- V2Cu (Fmmm): SG4 calculated E_gap 0.00 eV
- 4H(a)-TaSe2, [1-100]–[0001] shear strain: +1.8%: r2SCAN+D3(BJ) ⟨dNN⟩ 2.591 Å, smallest first-neighbour distance of selenium 2.589 Å, longest Se–neighbour distance in the first coordination sphere 2.597 Å
- Ta3B2 (P4/mbm), uniaxially strained by +1.5% along [100]: r2SCAN DOS within ~0.2 eV of EF 0.246 states/eV per atom, strain energy 4.236 meV per atom, uniaxial stress (tension positive) 7.182 GPa
- L11 PtCu (R-3m): LDA bulk modulus K 254 GPa
- MgTiSi2O7 (C2): sX-LDA onset energy of strong light absorption (abs. coeff. 10/μm) 5.282 eV, reflectivity R(λ = 589 nm) 8.575 %, refractive index at a wavelength of 589 nm 1.828, extinction coefficient at 589 nm 0.000, refractive index at a wavelength of 193 nm 1.863, extinction coefficient at 193 nm 0.660
- ordered Zr0.5Ti0.5MnCo (Pc): PBEsol+DMFT calculated E_gap 0.00 eV
- ordered Sc4As0.5P0.5Bi3 (Immm), -1% isotropic strain within the (100) plane: r2SCAN longest Bi–neighbour distance in the first coordination sphere 3.073 Å, out-of-plane strain normal to (100) 0.750 %
- Ta4ReSe10 (Cm): rVV10 formation energy per atom -0.66 eV/atom
- YCuCoGe2 (I-4m2): MACE-MPA-0 (machine-learned potential) (remark: without LO-TO splitting) highest Γ-point phonon frequency 233 cm-1
- TaMoN2 (Pmma): PBEsol (remark: without LO-TO splitting) highest Γ-point phonon frequency 659 cm-1
- LaMnGe (P4/nmm), uniaxially strained by -2% along [001]: HSE06 net magnetic moment μ 1.26 Bohr magnetons per atom
- cubic perovskite BaSiO3: PBEsol bulk modulus K 200 GPa
- Pt3Nb2S8 (P-3m1): LDA CBM effective mass 0.98 mₑ
- C6H9N3S2 (P21), -1.2% isotropic strain within the (001) plane: HSE12 CBM effective mass 2.32 mₑ
- ordered CsRu2As1.5P0.5 (Amm2): r2SCAN DOS within ~0.2 eV of EF 0.529 states/eV per atom
- LaPtPdAl2 (P4/nmm): MS-PBEl V/N 19.5 Å³/atom
- LiMnPO (Pmma): PBEsol formation energy per atom -1.17 eV/atom
- Ti4TaCu5 (P4/mmm): r2SCAN formation energy per atom 0.00 eV/atom
- Mn2Se3 (R-3): vdW-DF-C09 net magnetic moment μ 0.00 Bohr magnetons per atom
- SrAu2GeS2Se2 (P1): WC CBM effective mass 0.41 mₑ
- L12 Pt3Sn (Pm-3m), uniaxially strained by -1% along [111]: HSE12s DOS within ~0.2 eV of EF 0.226 states/eV per atom, mean magnitude of the group velocity on the Fermi surface 3.982 10⁵ m/s, strain energy 1.270 meV per atom, uniaxial stress (tension positive) -2.510 GPa
- Ni2CoTaO6 (R3): OFR2 (remark: doubtful: it includes the strain energy of another functional's geometry) formation energy per atom -1.61 eV/atom
- Y2AuPd3 (P4mm), uniaxially strained by +1% along [100]: r2SCAN (remark: doubtful) DOS within ~0.2 eV of EF 0.383 states/eV per atom
- VNi (R-3m): r2SCAN+rVV10 DOS within ~0.2 eV of EF 0.988 states/eV per atom, mean magnitude of the group velocity on the Fermi surface 3.763 10⁵ m/s, ΔE relative to the CsCl-type structure 68.07 meV per atom